Simulation summary

According to DFT (PBEsol), Gd2Fe2O3Se2 (space group I4/mmm, #139) has a net magnetic moment μ of 2.30 Bohr magnetons per atom.